DFT-HSE06 gives Ta substituting for Ti in TiRhPdCu (space group Pmmm) (1 in 8) a N(E) within ~0.4 eV of EF of 0.322 states/eV per atom.
HSEsol predicts that a neutral Mo-on-vanadium antisite defect in Mo1 Nb2 V1 (space group Fm-3m) (supercell of 32 atoms) has a N(E) within ~0.4 eV of EF of 0.959 states/eV per atom.
r2SCAN+SOC gives an Ag substitutional on Pd (12-fold site) in Pd3 Si1 Sr1 (space group C2/m) (substitution level 1/18) (remark: doubtful: it includes the strain energy of another functional's geometry) an energy of substitution of 0.9 eV.
DFT-r2SCAN gives a S substitutional on B in hexagonal TiB2 (substitution level 1/16) a lattice parameter a of 3.065 Å, a cell parameter along the c axis of 3.250 Å, a ⟨d⟩ from the doped site to its 3 NNs of 1.904 Å and a relative change in mean atomic volume of 3.188 %.
DFT-r2SCAN gives Al2 As5 Ga6 N3 (space group P1) a lattice parameter a of 3.681 Å, a lattice parameter b of 6.397 Å and a cell parameter along the c axis of 12.17 Å.
N12 gives As2 Mg1 Pd7 Te2 (space group I4/mmm) a N(E) within ~0.4 eV of EF of 0.417 states/eV per atom.
DFT-HSE06 gives a N substitutional on O (next to 2 Cd, 2 Mg and 2 Zn) in Cd1 Mg1 O4 Zn2 (space group Cmmm) (substitution level 1/16) (remark: doubtful) a calculated widest gap in the density of states around EF of 1.240 eV.
DFT-r2SCAN gives a neutral Se-on-Sn antisite defect (site 3 of 3) in Cd1 Se6 Sn5 (space group C2/m) (36 atoms per supercell, pure elements as reference) a formation enthalpy of 1.0 eV.